DFT results

Crystal	Symmetry	Functional	D_calc [g cm⁻³]
orthorhombic TlHS	Pmc21, orthorhombic	vdW-DF-cx	6.56